Calculated properties

PbCd$_2$SeTe$_2$ (space group Cm); mBJ; direction-averaged hole mass m$_h$ (harmonic mean) 0.826 m0
Hf$_2$GaC (space group R$\bar{3}$m), -0.75% [11$\bar{2}$0] uniaxial strain; r2SCAN; calculated band gap 0.00 eV
CaLu2S3 (space group P-3m1); PBEsol+SOC; calculated band gap 0.00 eV
CdMgTe2 (space group Pmm2); PBEsol; lowest zone-centre optic mode frequency (negative when imaginary) 25.48 cm-1